Computed values

Crystal  Space group  Theory  Mean Ag–neighbor distance (9 nearest neighbors) [Å]  Mean Na–neighbor distance (9 nearest neighbors) [Å]
K2Na5AgSe4  Cm  DFT (PBE)  3.042  3.253